Bi3SbP4S4 in P1 by rVV10 -> harmonic mean of the directional hole effective masses 0.344 m0, Voigt–Reuss–Hill shear modulus 12.04 GPa, VRH Young's modulus 30.57 GPa, largest normal-mode wavenumber at the simulation cell's Brillouin-zone center 426.3 cm-1, isotropic Poisson ratio (VRH) 0.270
NaVCl6 in R-3 by BEEF-vdW (remark: doubtful) -> harmonic mean of the directional hole effective masses 3.950 m0
MgPb4Se4S in Immm by r²SCAN -> harmonic mean of the directional hole effective masses 0.207 m0, Voigt–Reuss–Hill shear modulus 28.94 GPa, VRH Young's modulus 73.45 GPa, largest normal-mode wavenumber at the simulation cell's Brillouin-zone center 242.7 cm-1, isotropic Poisson ratio (VRH) 0.269, polycrystalline longitudinal sound velocity 3.544 km/s
CaOBr in C2/m by r²SCAN (remark: doubtful: two programs disagree under PBEsol) -> harmonic mean of the directional hole effective masses 1.524 m0
ordered Hg0.25Zn0.75Te in P3m1 by LDA -> harmonic mean of the directional hole effective masses 0.163 m0
Cs2AuCl in R3m by r²SCAN -> harmonic mean of the directional hole effective masses 4.436 m0
Mo3S5Te in Cm by GFN1-xTB (tight binding) (remark: doubtful: it relaxed to a cell whose proportions differ from the given one's by over 8%) -> harmonic mean of the directional hole effective masses 0.832 m0, Voigt–Reuss–Hill shear modulus 42.32 GPa, VRH Young's modulus 104.4 GPa, isotropic Poisson ratio (VRH) 0.234
Ag2HfBr6 in P-31m by LDA (remark: doubtful) -> harmonic mean of the directional hole effective masses 0.922 m0
SrCaW2O8 in I-4 by PBEsol (remark: doubtful) -> harmonic mean of the directional hole effective masses 2.245 m0
Cd2HgZnSe4 in I-4 by r²SCAN -> harmonic mean of the directional hole effective masses 0.176 m0, largest normal-mode wavenumber at the simulation cell's Brillouin-zone center 201.5 cm-1, mixing energy relative to Hg3ZnSe4 and Cd3ZnSe4 in the I-42m structure 1.774 meV per atom
Ca2ScNbO6 in R-3 by PBEsol -> harmonic mean of the directional hole effective masses 0.742 m0
BeTlAlSe4 in I-4 by r²SCAN -> harmonic mean of the directional hole effective masses 0.353 m0
Pb3SrNb2O9 in P-3m1 by r²SCAN (remark: doubtful) -> harmonic mean of the directional hole effective masses 2.686 m0
Sr2Y3ScO8 in Pmn2_1 by PBEsol -> harmonic mean of the directional hole effective masses 2.686 m0, Voigt–Reuss–Hill shear modulus 69.11 GPa, VRH Young's modulus 174.7 GPa, largest normal-mode wavenumber at the simulation cell's Brillouin-zone center 600.3 cm-1, mixing energy relative to SrY2O4 and SrSc2O4 in the Pnma structure 8.039 meV per atom, isotropic Poisson ratio (VRH) 0.264
Mg3PCl3 in Pm by BEEF-vdW (remark: doubtful) -> harmonic mean of the directional hole effective masses 0.685 m0
HfSi2C3 in Pmm2 by MS-B86bl -> harmonic mean of the directional hole effective masses 1.208 m0